First-principles data

Q: What does HSE06 give for GaRu₂Ni₂Y₄ (space group Cm) (remark: doubtful: it includes the strain energy of another functional's geometry)?
A: The energy of mixing from Y4Ni4Ga and Y4Ru4Ga in the C2/m structure is -22.98 meV/atom.